{"compound": "YOsBeB", "space_group": "Pna2₁", "method": "r²SCAN", "density [g/cm³]": 9.32, "energy above competing phases [meV/atom]": -30, "cohesive energy [eV/atom]": 6.05}
{"compound": "Y3SiSe2", "space_group": "Immm", "method": "r²SCAN", "density [g/cm³]": 5.12, "energy above competing phases [meV/atom]": -9, "cohesive energy [eV/atom]": 5.44, "states at Fermi level [per eV per atom]": 0.28}
{"compound": "Mg₃₀NiCrO₃₂", "space_group": "P4/mmm", "method": "r²SCAN+U", "density [g/cm³]": 3.76, "energy above competing phases [meV/atom]": 31}
{"compound": "SrTiO3", "space_group": "R3m", "method": "r²SCAN", "density [g/cm³]": 5.09, "energy above competing phases [meV/atom]": -47, "cohesive energy [eV/atom]": 6.45, "experiment": "SrTiO3 (Pm-3m): density = 5.13 g/cm³ (synthetic)"}
{"compound": "forsterite (Mg₂SiO₄)", "space_group": "Pnma", "method": "r²SCAN", "density [g/cm³]": 3.25, "energy above competing phases [meV/atom]": -27, "cohesive energy [eV/atom]": 5.85, "experiment": "density = 3.22 g/cm³ (forsterite, specific gravity)"}
{"compound": "Mg₄Zr₇N₁₁", "space_group": "C2/m", "method": "r²SCAN+rVV10", "density [g/cm³]": 5.84, "energy above competing phases [meV/atom]": 16, "cohesive energy [eV/atom]": 6.40, "states at Fermi level [per eV per atom]": 0.17}
{"compound": "Na₂SnNb₃O₉", "space_group": "C2/c", "system": "no spin", "method": "r²SCAN", "density [g/cm³]": 5.19, "cohesive energy [eV/atom]": 5.88, "states at Fermi level [per eV per atom]": 0.166}
{"compound": "CdV₂O₆", "space_group": "C2/m", "method": "r²SCAN+U", "density [g/cm³]": 4.20, "energy above competing phases [meV/atom]": -12, "experiment": "density = 4280 kg/m³"}
{"compound": "SrGe₃Si₄", "space_group": "P3̄m1", "method": "r²SCAN", "density [g/cm³]": 3.86, "cohesive energy [eV/atom]": 4.18, "states at Fermi level [per eV per atom]": 0.014}
{"compound": "Ti₄MoC₅", "space_group": "I4/m", "method": "PBEsol", "density [g/cm³]": 5.84, "energy above competing phases [meV/atom]": 19, "states at Fermi level [per eV per atom]": 0.29}
{"compound": "HoNiC₂", "space_group": "Amm2", "method": "r²SCAN", "density [g/cm³]": 8.68, "energy above competing phases [meV/atom]": -72, "states at Fermi level [per eV per atom]": 0.25}
{"compound": "WCoB", "space_group": "Pnma", "method": "PBEsol", "density [g/cm³]": 14.02, "energy above competing phases [meV/atom]": -56, "states at Fermi level [per eV per atom]": 0.21, "experiment": "density = 13.69 g/cm³"}
{"compound": "CdAs₄", "space_group": "P4₁2₁2", "method": "r²SCAN+rVV10", "density [g/cm³]": 5.67, "energy above competing phases [meV/atom]": -1, "cohesive energy [eV/atom]": 2.79}
{"compound": "MgCd₄Te₅", "space_group": "I4̄m2", "method": "r²SCAN+rVV10", "density [g/cm³]": 5.37, "energy above competing phases [meV/atom]": 1, "cohesive energy [eV/atom]": 2.58}
{"compound": "Zn₄GeAs₄", "space_group": "P1", "method": "r²SCAN", "density [g/cm³]": 5.49, "energy above competing phases [meV/atom]": 41, "cohesive energy [eV/atom]": 2.54}
{"compound": "ScTiCoZn", "space_group": "F4̄3m", "method": "r²SCAN", "density [g/cm³]": 5.72, "energy above competing phases [meV/atom]": 137, "cohesive energy [eV/atom]": 3.99, "states at Fermi level [per eV per atom]": 0.53}